Relaxed structures from a DFT study of N2H4 adsorbed on a free monolayer of WS2

They can include metastable forms and reference structures, such as a clean host or a free molecule. Learned potentials proposed many of the starting structures, and made any amorphous part.

A slab (H4N2S32W16), relaxed in r2SCAN+rVV10 with the first atom held:
54
Lattice="12.6823 0 0 -6.3411 10.9832 0 0 0 20" pbc="T T F"
S 1.585 0.915 5
S 4.752 0.915 4.997
S 7.925 0.915 4.996
S 11.095 0.915 4.997
S -0.001 3.664 4.997
S 3.168 3.661 5
S 6.338 3.664 4.996
S 9.51 3.663 4.996
S -1.585 6.409 4.997
S 1.583 6.409 5
S 4.753 6.408 4.999
S 7.923 6.409 4.996
S -3.172 9.156 4.998
S -0.004 9.155 5.001
S 3.168 9.153 5
S 6.34 9.154 5.001
W -0.003 1.832 6.557
W 3.171 1.831 6.563
W 6.339 1.832 6.555
W 9.51 1.832 6.558
W -1.587 4.578 6.559
W 1.583 4.577 6.562
W 4.754 4.577 6.561
W 7.925 4.578 6.558
W -3.173 7.324 6.557
W -0.002 7.324 6.562
W 3.169 7.323 6.562
W 6.339 7.322 6.561
W -4.755 10.068 6.564
W -1.589 10.071 6.566
W 1.583 10.069 6.561
W 4.753 10.07 6.561
S 1.579 0.919 8.121
S 4.76 0.919 8.123
S 7.923 0.918 8.121
S 11.095 0.918 8.122
S -0.003 3.662 8.122
S 3.169 3.662 8.125
S 6.341 3.661 8.121
S 9.509 3.663 8.12
S -1.589 6.408 8.122
S 1.583 6.408 8.124
S 4.754 6.407 8.124
S 7.926 6.408 8.122
S -3.171 9.149 8.125
S -0.003 9.155 8.126
S 3.168 9.155 8.124
S 6.338 9.152 8.123
H -4.785 9.892 10.452
H 2.904 1.002 10.807
N 3.153 0.018 10.858
N -4.285 10.188 11.284
H -2.448 10.901 11.541
H -4.939 10.713 11.857

A slab (H4N2S32W16), relaxed in r2SCAN+rVV10 with the first atom held:
54
Lattice="12.6823 0 0 -6.3411 10.9832 0 0 0 20" pbc="T T F"
S 1.585 0.915 5
S 4.755 0.912 5.001
S 7.927 0.911 5
S 11.098 0.912 5.001
S 0.002 3.657 4.998
S 3.168 3.657 4.999
S 6.342 3.656 4.997
S 9.511 3.656 4.997
S -1.584 6.405 4.997
S 1.586 6.401 5.002
S 4.754 6.404 4.997
S 7.926 6.403 4.997
S -3.169 9.149 4.996
S 0.001 9.149 5
S 3.17 9.149 5.001
S 6.339 9.149 4.997
W 0 1.83 6.564
W 3.171 1.83 6.564
W 6.343 1.828 6.561
W 9.512 1.827 6.562
W -1.585 4.573 6.557
W 1.585 4.571 6.566
W 4.756 4.572 6.558
W 7.926 4.572 6.559
W -3.17 7.319 6.559
W 0 7.318 6.562
W 3.171 7.318 6.563
W 6.341 7.318 6.559
W -4.756 10.063 6.557
W -1.585 10.063 6.561
W 1.585 10.065 6.563
W 4.756 10.064 6.562
S 1.585 0.907 8.121
S 4.758 0.911 8.122
S 7.927 0.912 8.124
S 11.097 0.912 8.125
S -0.004 3.661 8.125
S 3.175 3.661 8.125
S 6.34 3.659 8.122
S 9.512 3.659 8.122
S -1.586 6.402 8.122
S 1.585 6.402 8.127
S 4.757 6.402 8.122
S 7.926 6.403 8.121
S -3.172 9.149 8.122
S 0 9.148 8.124
S 3.171 9.149 8.125
S 6.343 9.148 8.122
H 3.372 1.881 10.419
H 0.886 1.96 10.802
N 1.608 2.671 10.877
N 2.87 2.121 11.267
H 1.325 3.328 11.593
H 2.755 1.266 11.802

A slab (H4N2S32W16), relaxed in r2SCAN+rVV10 with the first atom held:
54
Lattice="12.6823 0 0 -6.3411 10.9832 0 0 0 20" pbc="T T F"
S 1.585 0.915 5
S 4.754 0.917 4.997
S 7.925 0.915 4.999
S 11.095 0.914 4.999
S -0.002 3.66 4.998
S 3.171 3.66 4.997
S 6.34 3.66 5
S 9.51 3.66 5
S -1.587 6.405 4.999
S 1.585 6.407 4.997
S 4.755 6.406 4.999
S 7.925 6.405 5
S -3.173 9.151 4.998
S 0 9.152 4.997
S 3.17 9.152 4.999
S 6.34 9.152 4.999
W -0.002 1.83 6.56
W 3.171 1.831 6.564
W 6.339 1.829 6.562
W 9.51 1.83 6.562
W -1.587 4.575 6.562
W 1.586 4.576 6.558
W 4.754 4.575 6.561
W 7.925 4.575 6.562
W -3.172 7.32 6.561
W -0.001 7.322 6.56
W 3.169 7.322 6.561
W 6.34 7.321 6.562
W -4.758 10.067 6.561
W -1.585 10.069 6.557
W 1.584 10.068 6.561
W 4.755 10.067 6.562
S 1.584 0.915 8.123
S 4.755 0.914 8.123
S 7.924 0.914 8.124
S 11.096 0.915 8.124
S 0.001 3.661 8.123
S 3.169 3.662 8.123
S 6.338 3.66 8.125
S 9.51 3.66 8.124
S -1.586 6.406 8.123
S 1.584 6.406 8.122
S 4.754 6.406 8.123
S 7.925 6.406 8.124
S -3.17 9.153 8.121
S -0.002 9.153 8.122
S 3.169 9.152 8.123
S 6.34 9.152 8.124
H -2.784 10.877 10.471
H 2.235 2.022 10.743
N 3.197 1.783 10.968
N 3.338 0.403 11.32
H 2.472 0.019 11.686
H 3.472 2.332 11.773

A slab (H4N2S32W16), relaxed in r2SCAN+rVV10 with the first atom held:
54
Lattice="12.6823 0 0 -6.3411 10.9832 0 0 0 20" pbc="T T F"
S 1.585 0.915 5
S 4.755 0.917 4.997
S 7.923 0.916 5
S 11.095 0.914 4.998
S -0.002 3.659 4.995
S 3.172 3.659 4.998
S 6.338 3.659 4.996
S 9.512 3.659 4.995
S -1.586 6.407 4.995
S 1.585 6.408 4.995
S 4.755 6.405 4.999
S 7.924 6.409 4.994
S -3.173 9.153 4.995
S 0.001 9.153 4.995
S 3.169 9.153 4.999
S 6.339 9.152 4.998
W -0.002 1.831 6.56
W 3.172 1.829 6.563
W 6.338 1.831 6.564
W 9.51 1.83 6.56
W -1.586 4.576 6.557
W 1.583 4.576 6.556
W 4.757 4.575 6.562
W 7.926 4.576 6.553
W -3.172 7.322 6.557
W -0.001 7.322 6.557
W 3.169 7.322 6.561
W 6.34 7.322 6.56
W -4.757 10.066 6.56
W -1.587 10.068 6.555
W 1.584 10.068 6.561
W 4.755 10.067 6.561
S 1.583 0.913 8.122
S 4.757 0.909 8.123
S 7.924 0.916 8.124
S 11.095 0.915 8.123
S -0.001 3.662 8.12
S 3.166 3.663 8.12
S 6.346 3.663 8.121
S 9.51 3.663 8.119
S -1.587 6.407 8.119
S 1.583 6.406 8.12
S 4.755 6.406 8.123
S 7.927 6.405 8.119
S -3.17 9.152 8.12
S -0.003 9.152 8.12
S 3.169 9.152 8.123
S 6.341 9.151 8.123
H 3.114 1.686 10.454
H 4.5 3.746 10.836
N 4.738 2.758 10.85
N 3.643 1.944 11.28
H 5.496 2.628 11.508
H 3.015 2.455 11.893
